Calculated properties

RhCu3Al6 in P3m1; WC; calculated band gap Eg: 0.0 eV
monoclinic Cd1 Co6 Hf4 Mg3 in Pm; HSE06 hybrid DFT; calculated band gap Eg: 0.0 eV
tetragonal mercury sulfide in I-4m2; HSE03; calculated band gap Eg: 0.2 eV [lab value: HgS (red HgS, P3121): band gap = 2.1 eV]
cubic Br6 Hf1 Ti1 in Fm-3m; DFT (PBEsol) (remark: not the ground state); calculated band gap Eg: 0.0 eV
trigonal Hf1 S8 Sn2 V1 in P3m1, +1% biaxial strain parallel to (0001); HSE06+D3(BJ) (remark: doubtful); calculated band gap Eg: 0.4 eV
SiSe2 in Ibam; rev-vdW-DF2 (remark: doubtful: it relaxed to a cell whose proportions differ from the given one's by over 8%); calculated band gap Eg: 1.4 eV [lab value: SiSe2 (phase not stated): band gap = 2.4 eV]
monoclinic Ge1 Si7 in Cm; HSE06@PBE; calculated band gap Eg: 1.1 eV
tetragonal Ag1 Br2 H1 in I4/mcm; HSE06 hybrid DFT; calculated band gap Eg: 2.8 eV
orthorhombic C2 Cl4 N3 P1 in Cmcm; HSE06+D3(BJ); calculated band gap Eg: 4.9 eV
MoSTe in P63mc; HSE06@PBE; calculated band gap Eg: 0.9 eV
orthorhombic Ca1 Ir1 Pt1 Sc1 in Amm2; rVV10; calculated band gap Eg: 0.0 eV
Cu9In4 in P-43m, at 2.5 GPa; MN12-SX; calculated band gap Eg: 0.0 eV